Calculated properties

When neutral antisite Ge on the Sb sublattice (site 2 of 2) in a sheet of GeSb2Se4 (28-atom supercell) is calculated with vdW-DF2 (remark: doubtful), the workfunction is 5.42 eV.

When the (100) facet of Ba3Al2Si2 [Immm] (4.3-Å-thick slab) is calculated with r²SCAN+rVV10, the workfunction is 2.48 eV.

We ran PBE on the (010) facet of TaNbWC3 [Imm2] (6.7-Å-thick slab) and found that its workfunction is 3.74 eV.

When the (100) facet of monoclinic cobalt monogermanide (11.3-Å-thick slab) is calculated with r2SCAN, the workfunction is 4.52 eV.